* InGa2N3 [Pmn2_1], point defect Pb_In, site fraction 1/4: RS-DDH (remark: doubtful) M_tot per cell 0.500 Bohr magnetons, maximum spin magnetic moment on a single atom 0.097 Bohr magnetons